rev-vdW-DF2 gives SnPt4Se10 (C2/m) (at 3 GPa) a theoretical band gap of 0.00 eV.
r2SCAN gives ZrNH (P4₂/mmc, tetragonal) a theoretical band gap of 0.00 eV.